Simulation summary

Crystal & Space group & Case & Functional & Remark & Result \\
\hline
NbRhCuIn & F-43m & (110) surface, 4.4 Å film & r2SCAN & - & theoretical energy gap 0.0 eV \\
IrNi4Zn5(110) slab & P4/mmm & 6.2 Å thick & LDA & doubtful: it includes the strain energy of another functional's geometry & surface energy σ 2.5 J m-2 \\
Sr2LuBiO6 & C2/m & neutral Bi-on-Sr antisite, 30-atom cell, from the pure elements & r2SCAN & - & defect formation enthalpy ΔHf 5.0 eV \\
Ta3WRu2 & P4/mmm & neutral V_Ta defect (8-fold site), periodic cell with 24 atoms & r2SCAN & - & average outward displacement of the defect's nearest neighbors 0.014 Å; greatest distance moved by any host atom 0.111 Å \\
Ca9Mg9Pd16Au2Si18 & Cm & near configuration & PBEsol & doubtful & binding energy Eb of the defect pair (negative for attraction) 0.005 eV \\
MgGdIn & P-62m & neutral In vacancy (next to 3 Gd and 6 Mg), 27-atom cell, from the pure elements & PBEsol & - & defect formation enthalpy ΔHf 2.2 eV \\
Sc2CoSiGe & C2/m & (010) surface, 7.8 Å film & r2SCAN+rVV10 & - & surface energy σ 2.3 J m-2 \\
Eu2Rh2Al8Si3Ge & I4mm & - & MACE-MPA-0 (machine-learned potential) & - & polycrystalline shear modulus in the Voigt-Reuss-Hill approximation 46.90 GPa; polycrystalline Young's modulus (Hill) 118.2 GPa; max. Γ phonon freq. (computed cell) 452.5 cm-1; E_mix (ref. EuRhAl4Si2 and EuRhAl4Ge2, both P4/mmm) 3.426 meV atom⁻¹; Poisson's ratio (Hill) 0.261; speed of sound (longitudinal, polycrystalline) 5.368 km/s \\